First-principles data

According to r²SCAN, InAlP2 [P-4m2] has an average volume per atom of 23.0 Å³ per atom.
According to GGA-PBEsol, GaN5Sc4 [#12] has an a of 5.442 Å, a unit cell dimension b of 3.143 Å, a lattice parameter c of 12.80 Å, a volumetric mass density of 4.899 g cm⁻³, a ⟨dNN⟩ of 2.206 Å and a mean interatomic distance between gallium and its 6 nearest neighbouring atoms of 2.163 Å.
According to MACE-MPA-0 (machine-learned potential), Hf2N4VZr [#65] has a shear modulus (VRH average) of 119.1 GPa, an aggregate Young's modulus Y (VRH) of 306.6 GPa, a highest Gamma-point phonon wavenumber of the calculated cell of 506.4 cm-1, a mixing enthalpy with respect to Cmmm Hf3VN4 and Cmmm Zr3VN4 of -4.555 meV per atom, a VRH Poisson's ratio of 0.287 and a vL (polycrystal) of 6.216 km s⁻¹.
At the WC level, an isolated sheet of C2I2LaY [#8] (layer number N = 1) shows an electronic DOS in a window of about ±0.2 eV centered on the Fermi energy of 0.277 states/eV per atom.
According to GGA-PBEsol, a neutral Ga vacancy (site 2 of 2) in GaBSb2 [P3m1] (32-atom cell) has an electronic DOS in a window of about ±0.4 eV centered on the Fermi energy of 0.160 states/eV per atom.
According to GGA-PBE, AlCNbTi [#164] has an electronic DOS in a window of about ±0.4 eV centered on the Fermi energy of 0.349 states/eV per atom.
According to GGA-PBE, the (100) surface of InGa2PAs2 [I-4m2] (6.1 Å film) (remark: doubtful: it includes the strain energy of another functional's geometry) has a surface energy of 0.58 J/m².
According to GGA-PBE, a Sb dopant on a Sn site (Sb_{Sn}) (site 5 of 5) in GeSi6Sn5 [#156] (1-in-15 replacement) has an a of 4.226 Å, a lattice parameter c of 20.89 Å, an average bond length at the dopant site (4 nearest neighbors) of 2.715 Å and a relative change in volume per atom of 0.518 %.
According to MACE-MPA-0 (machine-learned potential), ZrSn3O8 [I-42m] has an average volume per atom of 11.9 Å³ per atom.
At the MACE-MPA-0 (machine-learned potential) level, CuInHfO4 [Imma] (remark: doubtful: the cells may differ in a second way, such as a distortion that only some of them made, so their differences needn't come from the stated change) shows a bulk modulus K of 127 GPa.
At the PET-OMat-S+D3(BJ) (machine-learned potential) level, a Nb dopant on a Mo site (Nb_{Mo}) in MoS4W [#187] (+2% biaxial strain in the (0001) plane, 1/4 doping) shows an energy of substitution of -0.60 eV.
At the GGA-PBE level, a neutral N interstitial in Sc3InN4 [I4/mmm] (32-atom cell, from the pure elements) shows a ΔEf of 3.58 eV.
At the r²SCAN level, D022 ZrAl3 [I4/mmm] shows an electronic DOS in a window of about ±0.4 eV centered on the Fermi energy of 0.330 states/eV per atom.
At the GGA-PBE level, Pb2S3Sn [#164] shows an a of 4.212 Å and a lattice parameter c of 10.33 Å.
According to GGA-PBEsol, Ga2AlPAs2 [P3m1] has a bulk modulus K of 75 GPa.
According to HSE, an isolated sheet of GaInSe2 [#160] (2L) (remark: doubtful) has an ionisation energy of 6.14 eV.
According to r²SCAN, the (100) face of GeSi5 [#119] (hydrogen-terminated film, 3.9 Å thick) has an ionisation energy of 5.21 eV.
According to GGA-PBE, AgNaO [#216] (remark: doubtful: it includes the strain energy of another functional's geometry) has a heat of formation of -0.52 eV/atom.
According to GGA-PBE, the (010) face of FeNi2Ti2Zr [#11] (thickness t = 6.2 Å) (remark: doubtful) has an electronic DOS in a window of about ±0.2 eV centered on the Fermi energy of 0.835 states/eV per atom.
At the MACE-MPA-0 (machine-learned potential) level, C2SiV [#156] (remark: without LO-TO splitting) shows a highest Γ-point phonon frequency of 733 cm-1.
According to GGA-PBEsol, C substituting for N (next to 1 Al and 5 Sc) in Sc3AlN4 [I4/mmm] (1 in 16) has a calculated HOMO-LUMO energy gap ΔEHL of 0.000 eV.
According to LDA, an isolated sheet of HSi3 (Cl substituted for the outermost H atoms) has a calculated min. direct gap of 1.374 eV.
At the rev-vdW-DF2 level, a (010) film of Ti2SiGe (about 7 Å thick (on the ordered crystal's own axes), with Pd for the outermost Ge) shows a vacuum work function of 4.30 eV.
According to GGA-PBEsol, the (010) face of Ba2LaO6Ta [#12] (thickness t = 12.1 Å) has a ⟨dNN⟩ of 2.151 Å, a height difference between the highest and lowest nuclei in the film of 11.29 Å and a shortest interatomic contact of 1.863 Å.